Calculated properties

| Formula | Space group | Functional | Bulk modulus [GPa] |
|---|---|---|---|
| Ga$_2$TeSe$_2$ | I4$_1$md, No. 109 | r2SCAN+rVV10 | 28 |